Simulation summary

crystal & system & theory & remark & μ(Co solute) [Bohr magnetons] \\
\hline
Co_Sc at the Σ11 (113)[1-10] STGB in L1₂ Al3Sc & 1.81 solute atoms/nm² & DFT-r2SCAN & the functionals differ on the solute's moment & 1.06 \\